Calculations on the junction between InAs and Al₀.₂₅Ga₀.₇₅As₀.₀₆₂₅Sb₀.₉₃₇₅ (substrate: InAs(001)) with HSE06 + spin-orbit coupling yield an electron barrier from the first layer into the second of 1.03 eV, a hole barrier from the first layer into the second of -0.469 eV, a theoretical first layer's gap of 0.300 eV and a theoretical second layer's gap of 0.861 eV.
Calculations on the junction between Na₀.₅K₀.₅TaO₃ and Na₀.₅K₀.₅SbO₃ (substrate: LaGa₀.₂₅Sc₀.₇₅O₃(001)) with a dielectric-dependent hybrid + spin-orbit coupling (remark: this method failed a lab check: barrier for electrons) yield an electron barrier from the first layer into the second of -2.29 eV.
With HSE06 + spin-orbit coupling, we obtain for Ge/GaAs0.875P0.125 on GaAs(110) (remark: this method failed a lab check: barrier for electrons) an electron barrier from the first layer into the second of 0.0578 eV.
With HSE06 + spin-orbit coupling, we obtain for the junction between Zn₀.₇₅Cd₀.₂₅S₀.₈₁₂₅Te₀.₁₈₇₅ and Zn₀.₆₂₅Cd₀.₃₇₅S₀.₄₃₇₅Se₀.₅₆₂₅ (substrate: GaAs(001)) an electron barrier from the first layer into the second of -0.195 eV, a hole barrier from the first layer into the second of 0.234 eV, a theoretical first layer's gap of 2.12 eV and a theoretical second layer's gap of 2.16 eV.
With a dielectric-dependent hybrid + spin-orbit coupling, we obtain for Y0.5Bi0.5LuO3/PbZr0.75Ti0.25O3 on CaZrO3(001) (remark: this method failed a lab check: barrier for electrons) an electron barrier from the first layer into the second of -1.74 eV.
With a dielectric-dependent hybrid + spin-orbit coupling, we obtain for the junction between Bi0.5La0.5LuO3 and SrZrO3 (substrate: Bi0.5La0.5LuO3(001)) (remark: this method failed a lab check: barrier for electrons) an electron barrier from the first layer into the second of 0.853 eV.
With HSE06 + spin-orbit coupling, we obtain for the junction between Si and Ge (substrate: Si₀.₇₅Ge₀.₂₅(001)) an electron barrier from the first layer into the second of 0.548 eV, a hole barrier from the first layer into the second of -0.926 eV, a theoretical first layer's gap of 0.961 eV and a theoretical second layer's gap of 0.583 eV. As measured, the interface of Si with Ge has a conduction band offset of 0.24 eV (in size, 298 K, n-Ge on p-Si heterojunction, capacitance-voltage) and a valence band offset of 0.81 eV (Ge's edge is the higher, (001) face, pseudomorphic, Ge strained to cubic Si, in situ XPS).
Calculations on In0.1875Ga0.8125As0.3125Sb0.6875/InAs0.625Sb0.375 on InAs(001) with HSE06 + spin-orbit coupling (remark: a layer has next to no gap) yield an electron barrier from the first layer into the second of -0.395 eV, a hole barrier from the first layer into the second of 0.0765 eV, a theoretical first layer's gap of 0.340 eV and a theoretical second layer's gap of 0.0222 eV.